Calculated properties

When rhombohedral NiCl₂(0001) with a rhombohedral CrCl₃(0001) overlayer is calculated with r2SCAN+rVV10, the interfacial work of separation is 0.236 J/m², the d_min (film–substrate) is 3.63 Å and the interface dipole Δ is 0.0132 eV.
We ran r2SCAN+rVV10 with HSE06 band edges on the SnSe(100) [Pnma]/rhombohedral BaTiF₆(112̄0) heterointerface and found that its valence band offset of SnSe with respect to BaTiF₆ is 5.77 eV and its conduction band offset of SnSe with respect to BaTiF₆ is 0.115 eV.
When a Ge₀.₃₁₂₅Si₀.₆₈₇₅/Ge₀.₅₉₃₇₅Si₀.₄₀₆₂₅ heterostructure grown on Si(001) is calculated with HSE06 + SOC, the conduction band offset of Ge0.59375Si0.40625 with respect to Ge0.3125Si0.6875 is 0.110 eV, the valence band offset of Ge0.3125Si0.6875 with respect to Ge0.59375Si0.40625 is -0.293 eV, the calculated band gap Eg of Ge0.3125Si0.6875 is 0.896 eV and the calculated band gap Eg of Ge0.59375Si0.40625 is 0.713 eV.
We ran r2SCAN+rVV10 with HSE06 band edges on B2 VTc(100)/tetragonal AgGaSe₂(101) (remark: this method failed a lab check: a barrier's change between two metals on one substrate) and found that its n-type SBH is -0.0227 eV and its p-type SBH is 1.41 eV.
We ran r2SCAN+rVV10 on antifluorite Li₂O(111) with a perovskite YScO₃(110) overlayer and found that its interfacial work of separation is 0.885 J/m², its d_min (film–substrate) is 1.76 Å and its interface dipole Δ is 0.232 eV.
When the fergusonite PrNbO₄(110)/fluorite CaF₂(111) heterointerface, coincidence cell 2 is calculated with r2SCAN+rVV10 with HSE06 band edges (remark: 4f levels left out), the valence band offset of PrNbO₄ with respect to CaF₂ is 3.13 eV and the conduction band offset of PrNbO₄ with respect to CaF₂ is -1.12 eV.
When the TaN(100)/ML ZrSe₂ contact is calculated with r2SCAN+rVV10, the unrelaxed work of adhesion is 1.64 J/m², the vertical distance between the monolayer and the surface is 2.66 Å, the contact work function is 3.15 eV and the ΔE_vac on adding the sheet is 1.84 eV.
When the half-Heusler VFeSb(110)/monoclinic HfO₂(101̄) heterointerface is calculated with r2SCAN+rVV10 with HSE06 band edges, the valence band offset of VFeSb with respect to HfO₂ is 3.06 eV and the conduction band offset of VFeSb with respect to HfO₂ is -1.16 eV.
We ran r2SCAN+rVV10 on the Bi(0001)/Al-terminated Ti₂AlC(0001) interface and found that its interfacial work of separation is 0.780 J/m², its Wad (capped at 2γ_metal) is 0.622 J/m², its Young's contact angle is 0 degrees and its interface distance d_int is 2.58 Å.
When the rhombohedral KLuS₂(0001)/orthorhombic Ca₃GeO(110) heterointerface is calculated with r2SCAN+rVV10 with HSE06 band edges, the valence band offset of KLuS₂ with respect to Ca₃GeO is -3.09 eV and the conduction band offset of KLuS₂ with respect to Ca₃GeO is -0.417 eV.
We ran r2SCAN+rVV10 on tetragonal ZnSiAs₂(101) with a bcc Ta(110) overlayer (remark: this method failed a lab check: work of separation) and found that its interfacial work of separation is 2.76 J/m².
We ran DFT-r2SCAN on ScF3 in Pm-3m and found that its density is 2.59 g/cm3, its decomposition energy (negative if stable) is -4220 meV/atom and its cohesive energy Ec is 5.92 eV atom⁻¹. Experimentally, it has a density of 2.5 g/cm³ and a cohesive energy of 5.86 eV per atom (heats of formation).
When the half-Heusler LiAlSi(110)/zircon-type HfSiO₄(100) heterointerface is calculated with r2SCAN+rVV10 with HSE06 band edges, the valence band offset of LiAlSi with respect to HfSiO₄ is 5.08 eV and the conduction band offset of LiAlSi with respect to HfSiO₄ is -1.74 eV.
When P3121 Te(10-10) on Fm-3m CaO(100) is calculated with r2SCAN+rVV10, the interfacial work of separation is 0.373 J/m², the d_min (film–substrate) is 2.32 Å and the interface dipole Δ is 1.04 eV.
When Fm-3m YP(100) on I-42m Cu2CdSnTe4(001) is calculated with r2SCAN+rVV10, the d_min (film–substrate) is 2.25 Å and the interface dipole Δ is -0.457 eV.
We ran r2SCAN+rVV10 on cubic Y₂Ti₂O₇(100) with a bcc Nb(100) overlayer (remark: this method failed a lab check: work of separation) and found that its interfacial work of separation is 1.77 J/m².
When zinc-blende AlSb(110) with a rhombohedral CsGeI₃(112̄0) overlayer is calculated with r2SCAN+rVV10, the interfacial work of separation is 0.513 J/m², the d_min (film–substrate) is 2.60 Å and the interface dipole Δ is -0.915 eV.
When the cubic K₂PtCl₆(110)/cubic RbBr(110) heterointerface, coincidence cell 2 is calculated with r2SCAN+rVV10 with HSE06 band edges, the valence band offset of K₂PtCl₆ with respect to RbBr is -1.08 eV and the conduction band offset of K₂PtCl₆ with respect to RbBr is -3.52 eV.
We ran r2SCAN+rVV10 on orthorhombic Sr₃P₄(110) with a fcc Cu(100) overlayer (remark: this method failed a lab check: work of separation) and found that its interfacial work of separation is 1.51 J/m².
When the Mo(110)/LiCl(110) interface is calculated with r2SCAN+rVV10, the interface distance d_int is 2.39 Å.
When Im-3m Nb(100) on Fm-3m TbN(100) is calculated with r2SCAN+rVV10, the d_min (film–substrate) is 2.00 Å and the interface dipole Δ is 0.871 eV.
We ran r2SCAN+rVV10 on cubic Si(100) with a cubic KBr(100) overlayer, coincidence cell 4 and found that its interfacial work of separation is 0.291 J/m², its d_min (film–substrate) is 2.44 Å and its interface dipole Δ is -2.05 eV.
When orthorhombic Ag₂BaSnS₄(001) with a cubic BeS(110) overlayer is calculated with r2SCAN+rVV10, the interfacial work of separation is 0.284 J/m², the d_min (film–substrate) is 2.25 Å and the interface dipole Δ is 0.454 eV.
When MgNb on top of a-Al₂O₃ is calculated with r2SCAN with HSE06 band edges (remark: a learned potential made the glass; doubtful), the p-type SBH is 5.01 eV.